Computed values

formula & system & method & remark & net Bader charge per area of the N [e/nm²] \\
\hline
bcc-Mo(110)/N/bcc-Mo(110) with an interfacial N areal density of 12.5 nm⁻² & written bottom/top, parallel close-packed rows & r²SCAN & an idealized interface & -17.8 \\